Calculated properties

r2SCAN+U gives tetragonal Mn(AsF<sub>6</sub>)<sub>2</sub> (manganese(II) hexafluoroarsenate) in I-42d, No. 122 a volume of 14.3 Å³ per atom.
r2SCAN + spin-orbit coupling predicts that rhombohedral CdK<sub>4</sub>As<sub>2</sub> in R-3m, No. 166 (remark: The undoped crystal's own electrons and holes change the coefficient by 10 μV/K or more up to 10¹⁹ per cm³ at 900 K, and the second set's often at heavier doping and lower temperature too. Those values, of which some even have their sign reversed, hang on the gap, and on giving electrons and holes the same relaxation time. r2SCAN usually makes a gap too narrow. HSE06 gives these bands a gap of 1.28 eV) has a undoped conductivity over relaxation time (600 K) of 0.00074 ×10¹⁸ per Ω m s and a undoped conductivity over relaxation time (900 K) of 0.032 ×10¹⁸ per Ω m s.